{"compound": "a-In-Ga-O (cation ratio In:Ga = 1:2)", "system": "O atom (bonded to 2 In and 2 Ga; 3.88 Å from the defect) at interstitial H (charge -1; as a hydroxyl; nearest metals Ga at 2.5 Å, In at 2.7 Å, Ga at 3.1 Å, In at 3.2 Å and Ga at 3.2 Å)", "method": "r²SCAN", "remark": "not checked against measurements; a learned potential made the glass; the structure isn't a minimum in HSE06; metals trap two of the electrons, and in HSE06 such forms are almost never as stable as charge +1; includes a lasting rearrangement of the glass; without the cell's charged background, about 0.2 eV higher per unit of positive charge; with the core hole its sign may differ", "initial-state O 1s binding-energy shift (relative to its element's mean in the defect-free film) [eV]": -0.46, "initial-state O 1s binding-energy shift (relative to the same atom without the defect) [eV]": -0.61}